Formula; Symmetry; Theory; Imaginary part of the film's refractive index at 365 nm; Film refractive index at 365 nm
Ba₃Mg₄Sn₄; No. 71; r2SCAN, with independent particles; 3.04; 1.83